Co2SmGe2 (space group I4/mmm, tetragonal)
functional: PBEsol
phonon-limited resistivity at 300 K along the best direction: 11.22 μΩ cm
ratio of the highest to the lowest resistivity by direction: 2.20
phonon-limited resistivity at 77 K by Ziman's formula: 2.75 μΩ cm
rise of the phonon-limited resistivity with temperature at 300 K: 0.364 % per K
Drude lifetime of the electrons at 300 K: 18.6 fs
plasma energy in PBEsol: 3.87 eV

Hf5ScN5 (space group C2/m, monoclinic)
functional: r²SCAN
phonon-limited resistivity at 300 K along the best direction: 30.04 μΩ cm

Cu2BaGe (space group R-3m, rhombohedral), spin-orbit: if heavy
functional: r²SCAN
phonon-limited resistivity at 300 K along the best direction: 26.39 μΩ cm
ratio of the highest to the lowest resistivity by direction: 4.17
phonon-limited resistivity at 77 K by Ziman's formula in r2SCAN, with any correction for spin-orbit coupling: 7.95 μΩ cm
rise of the phonon-limited resistivity with temperature at 300 K in r2SCAN, with any correction for spin-orbit coupling: 0.341 % per K
Drude lifetime of the electrons at 300 K in r2SCAN, with any correction for spin-orbit coupling: 6.8 fs
plasma energy in r2SCAN, with any correction for spin-orbit coupling: 4.50 eV

NiSr2Si3 (space group P-62m, hexagonal)
functional: r²SCAN
phonon-limited resistivity at 300 K along the best direction: 14.62 μΩ cm

Y2BC2 (space group I4/mmm, tetragonal)
functional: PBEsol
phonon-limited resistivity at 300 K along the best direction: 15.22 μΩ cm
ratio of the highest to the lowest resistivity by direction: 3.78
phonon-limited resistivity at 77 K by Ziman's formula: 2.80 μΩ cm
rise of the phonon-limited resistivity with temperature at 300 K: 0.441 % per K
Drude lifetime of the electrons at 300 K: 9.9 fs
plasma energy in PBEsol: 4.07 eV

SrCu (space group P63/mmc)
functional: r²SCAN
phonon-limited resistivity at 300 K along the best direction: 11.55 μΩ cm